First-principles data

compound & symmetry & case & functional & result \\
\hline
Mo2 S1 Se2 Te1 & - & As replacing Se (As_Se) (site 2 of 2) in a sheet, substituted fraction x = 1/12 & DFT (r2SCAN) & lattice parameter along the a axis 3.335 Å; unit cell dimension b 5.771 Å; thickness between the outermost atoms 3.660 Å; mean dopant-site bond length (CN = 3) 2.578 Å; per-atom area change ΔA/A0 -0.187 % \\
tetragonal Cu1 Na5 O2 S1 & P4/mmm & Mn replacing Cu (Mn_Cu), substituted fraction x = 1/4 & DFT (r2SCAN) & lattice parameter along the a axis 4.519 Å; unit-cell edge length c 8.148 Å; mean dopant-site bond length (CN = 2) 1.828 Å; relative change in volume per atom 0.834 % \\